{"compound": "Zn substituting for Al at the Σ5 (210)[001] symmetric tilt grain boundary in L12 Al3Sc", "system": "substituting on the most compressed Al site, one solute atom per 1.12 nm²", "method": "r²SCAN", "remark": "not checked against measurements", "segregation energy from a substitutional site in bulk Al3Sc (negative if bound) [eV]": 0.00}